DFT-r2SCAN gives hexagonal YAgO2 in P63/mmc, hexagonal (P = 12 GPa) a unit-cell parameter a of 3.376 Å, a lattice parameter c of 12.23 Å, a ρ of 6.293 g/cm3, a mean nearest-neighbour (NN) spacing of 2.059 Å, a smallest first-neighbour distance of yttrium of 2.214 Å and a distance from yttrium to the furthest atom in its first coordination sphere of 2.214 Å.

DFT-r2SCAN predicts that Mg2SeTe in I-42d (-2.4% biaxial strain in the (001) plane) has a unit-cell parameter a of 6.061 Å, a lattice parameter c of 12.75 Å, a ρ of 3.618 g/cm3, a mean nearest-neighbour (NN) spacing of 2.627 Å, a smallest first-neighbour distance of selenium of 2.579 Å and a distance from selenium to the furthest atom in its first coordination sphere of 2.579 Å.

MACE-MPA-0 (machine-learned potential) predicts that orthorhombic YLuCo2C2 in Fmmm, orthorhombic has a cell volume per atom of 14.7 Å³/atom.

DFT-PBEsol predicts that monoclinic ordered NaGaSe1.5Te0.5 in C2, monoclinic has a polycrystalline shear wave velocity of 1.263 km/s and a θD from elastic constants of 140.6 K.

HISS+SOC gives tetragonal Na3AuI2 in I4/mmm, tetragonal a cell volume per atom of 32.1 Å³/atom.

mBJ predicts that GaAlN2 in P-4m2 (at 10 GPa) has a calculated band gap of 4.13 eV.

rVV10 gives orthorhombic Sc2Se3 in Pnma, orthorhombic a Voigt–Reuss–Hill shear modulus of 35.07 GPa, an aggregate Young's modulus Y (VRH) of 90.55 GPa, a Poisson's ratio (Voigt–Reuss–Hill average) of 0.291, an isotropic aggregate VP of 4.885 km/s and a polycrystalline shear wave velocity of 2.652 km/s.

DFT-PBEsol predicts that Ga4AsP3 in P-43m has a heat of formation of -0.38 eV per atom.

DFT-r2SCAN predicts that orthorhombic Al5As3Se3 in Pmm2, orthorhombic (remark: doubtful) has an average electron effective mass of 0.34 m0.

HISS gives ZrAu4 in I4/m (on the lattice of TiAu4) a density of electronic states g(E) within roughly 0.2 eV on either side of the Fermi level of 0.160 states/eV per atom.

DFT-r2SCAN gives rhombohedral B2AsSb in R3m, rhombohedral ((0001) biaxial strain, ε∥ = +2.4%, ε⊥ = 0) an energy difference ΔE with respect to the unstrained lattice of 16.76 meV/atom and a half-trace of the in-plane stress tensor (compression negative) of 6.686 GPa.

PET-OMAD-S (machine-learned potential) gives cubic Mg4ZnCd3Hg4 in P-43m, cubic a cell volume per atom of 23.1 Å³/atom.